## RuCp adsorbed on Ru(0001) precovered with 3.9 CN per nm², 1.02 nm² surface supercell
rev-vdW-DF2 results
remark: this method missed its lab check on clean surfaces
E<sub>form</sub> (ref. Ru(s), CH<sub>4</sub>(g), H<sub>2</sub>(g)): 4.59 eV
ΔΔE_ads vs. clean surface (positive = weaker binding): -0.36 eV